At the PBE+D3(BJ) level, a sheet of MoSeTe in P-3m1 (1 layer) (remark: doubtful) shows an ionisation energy of 5.47 eV. At the HSE06@PBE level, the (010) surface of HgP4 in P21/c (15.6 Å film) shows an ionisation energy of 5.25 eV.